orthorhombic Ca4SSe3 [Cmmm]
functional: DFT (LDA)
formation enthalpy: -2.16 eV/atom

rhombohedral KZrS2 [R-3m]
functional: DFT-r2SCAN
formation enthalpy: -1.77 eV/atom

hexagonal Cd4Pd2GaAl [P-6m2]
functional: PET-OMat-S (machine-learned potential)
formation enthalpy: -0.32 eV/atom

Cd4Zn4Se7Te [P3m1]
functional: BLYP
formation enthalpy: -0.69 eV/atom

monoclinic Mg2SnO3 [P2/m]
functional: WC
formation enthalpy: -2.02 eV/atom

monoclinic Cr2TaNbC4 [P2/m]
functional: r²SCAN+rVV10
formation enthalpy: -0.34 eV/atom

tetragonal Hg2GeSiP4 [I-4]
functional: DFT-HSE06
formation enthalpy: -0.07 eV/atom

MgZr4N5 [I4/m]
functional: r²SCAN+rVV10
formation enthalpy: -1.91 eV/atom

AgZn4As3 [R-3m]
functional: PET-OMAD-S (machine-learned potential)
formation enthalpy: 0.00 eV/atom

tetragonal Cr2Ru3Al [P4/mmm]
functional: SevenNet-0 (machine-learned potential)
formation enthalpy: -0.25 eV/atom

tetragonal Mo2Co3Pt2Ni [I-4m2]
functional: DFT-PBEsol
formation enthalpy: -0.11 eV/atom

LiMnIrO6 [P-31m]
functional: DFT-PBEsol
formation enthalpy: -1.15 eV/atom

tetragonal SnGeS4 [P-42c]
functional: DFT-HSE06
remark: doubtful: it includes the strain energy of another functional's geometry
formation enthalpy: -0.35 eV/atom

BaCaPH [P63mc]
functional: DFT-HSE06
formation enthalpy: -0.98 eV/atom

tetragonal LuSb2O4Cl [P4/mmm]
functional: SevenNet-l3i5 (machine-learned potential)
formation enthalpy: -2.06 eV/atom

orthorhombic ZrFe5B2 [Immm], FM
functional: DFT-PBEsol
formation enthalpy: -0.38 eV/atom

tetragonal YAuZn2Ge [I4mm]
functional: PET-OMat-S (machine-learned potential)
formation enthalpy: -0.55 eV/atom

Ce2CuAuO2S2 [P21/m]
functional: optPBE-vdW
remark: doubtful: it includes the strain energy of another functional's geometry
formation enthalpy: -2.03 eV/atom

trigonal Au2In2Sb [P-3m1]
functional: DFT (LDA)
remark: doubtful: it includes the strain energy of another functional's geometry
formation enthalpy: -0.04 eV/atom

hexagonal Y3RuGa3Ge2 [P-62m]
functional: DFT-r2SCAN
formation enthalpy: -0.83 eV/atom

tetragonal Fe2Ru9Cu [P4/mmm]
functional: rMS-RPBEl
remark: doubtful: it includes the strain energy of another functional's geometry
formation enthalpy: 0.22 eV/atom

rhombohedral LiCa2AgCl6 [R3]
functional: optPBE-vdW
formation enthalpy: -2.13 eV/atom

orthorhombic Tl2Ni3Se4 [Fmmm]
functional: DFT (LDA)
remark: doubtful: it includes the strain energy of another functional's geometry
formation enthalpy: -0.28 eV/atom

Ti2Nb3CrN6 [P3m1]
functional: DFT-PBEsol
formation enthalpy: -1.31 eV/atom